formula	case	functional	remark	result
*CH3CH2CH2CH → *CH3CH2CH2C + *H over Ru(10-15)	-	r²SCAN+rVV10//rev-vdW-DF2	not checked against measurements	ΔE of reaction with adsorbates at infinite separation -0.81 eV
bare Mo(110) slab	reaction MoCl5 → MoCl4* + Cl* at a full inhibitor layer of 3-hexyne (bound by hexyne → C6H9* + ½ H2; 3.3 per nm²), simulation cell cross-section 1.54 nm²	rev-vdW-DF2//r²SCAN+rVV10	not checked against measurements; a product has no bond to the surface, and might desorb	E(adsorbed products) − E(separated reactants) -1.70 eV